DFT results

When tetragonal BiYO2Te (space group I4mm) is calculated with r2SCAN, the volume is 19.7 Å³ per atom.
We ran PBEsol on tetragonal BaMgBiCl (space group P4/nmm) and found that its volume is 35.4 Å³ per atom.
We ran PET-OMAD-S+D3(BJ) (machine-learned potential) on tetragonal Cd2SeTe (space group P-4m2) (-2.4% biaxial strain in the (001) plane) (remark: without LO-TO splitting) and found that its highest-frequency Γ mode without LO–TO splitting is 184 cm^-1.
When tetragonal sodium lanthanum titanate (space group I-42m) (-1.5% uniaxial strain along [001]) is calculated with SevenNet-0 (machine-learned potential), the E(ε) − E(0) is 2.142 meV/atom and the uniaxial stress σ (positive in tension) is -3.944 GPa.